Calculations on the (11-20) face of ordered AlP₀.₆As₀.₂Sb₀.₂ [R3m] (t_film = 8.0 Å) with r2SCAN+rVV10 yield an ionisation energy of 5.43 eV.

With HISS, we obtain for the (010) face of Ga₃Al₂NP₄ [Cm] (t_film = 3.7 Å) an ionisation energy of 6.68 eV.

With DFT (PBEsol), we obtain for the (100) surface of Ga3NPAs [Imm2] (3.7 Å film) an ionisation energy of 4.74 eV.

With HSE06 hybrid DFT, we obtain for the (010) surface of Pb3SnS4 [C2/m] (4.1 Å film) an ionisation energy of 5.17 eV.

Calculations on the (11-20) face of NbW₂AlN₄ [P3m1] (t_film = 4.5 Å) with HSE06 hybrid DFT yield an ionisation energy of 3.47 eV.

With DFT-LDA, we obtain for the (100) face of Tl₂CdGeS₄ [I-42m] (t_film = 7.7 Å) an ionisation energy of 6.18 eV.

Calculations on the (010) face of RbAg₂Cl₃ [Immm] (t_film = 8.2 Å) with r2SCAN+D3(BJ) yield an ionisation energy of 5.83 eV.

With DFT-LDA, we obtain for the (010) face of SrNiF₄ [Cmc2₁] (t_film = 7.2 Å) (remark: not the ground state) an ionisation energy of 5.40 eV.